First-principles data

formula & symmetry & system & functional & remark & result \\
\hline
KZnAs & P-6m2 & - & vdW-DF3-opt2 & - & calculated smallest direct gap 0.357 eV \\
V4I5Br3 & Cm & - & rVV10 & not the ground state & formation energy -0.89 eV/atom \\
InGa2AlSb4 & I-4 & uniaxial strain ε = +1% along [110] & r²SCAN & - & mean transverse strain -0.244 % \\
SnSi3Ge4 & P3m1 & under an applied pressure of 1 GPa & HSE & - & volume 22.8 Å³/atom \\
Rb2Sc2F4BrCl3 & I4mm & - & r²SCAN & doubtful & electron effective mass 1.73 m_e \\
Ca2SnPb3Te6 & C2 & - & GLLB-SC & - & calculated band gap 1.67 eV \\
In3PSb2 & Imm2 & - & AM05 & - & volume 31.5 Å³/atom \\
TaCrC & P3m1 & -0.75% equibiaxial strain in (11-20) & PBEsol+DMFT & - & calculated band gap 0.00 eV \\
SrZnNCl & Cm & - & GGA-PBEsol & - & mean electronic relative permittivity 5.902; long-wavelength refractive index (mean over directions) 2.429 \\
half-Heusler ScPdSb & F-43m & - & WC & - & volume 20.8 Å³/atom \\
Al3BP4 & Pmm2 & - & HSE & - & calculated smallest direct gap 1.653 eV \\
InGaPSb & Cc & - & HSE & - & calculated band gap 1.02 eV \\
Y2CN2O2 & P-3m1 & - & DFT-LDA & - & calculated band gap 3.80 eV \\
Pb2ZrHfO6 & R3m & - & GGA-PBEsol & - & lowest optical phonon at the zone centre (negative if imaginary) -78.61 cm⁻¹ \\
B2NP & I-42d & +2% axial strain along [100] at fixed cross-section & PET-OMAD-S (machine-learned potential) & - & energy relative to the unstrained cell 4.855 meV/atom; uniaxial stress, positive in tension 9.198 GPa \\
HfW2O8 & P-3m1 & -0.8% equibiaxial strain in (0001) & r2SCAN+D3(BJ)-ATM+SOC & - & energy relative to the unstrained cell 0.804 meV/atom; mean in-plane stress, positive in tension -0.999 GPa \\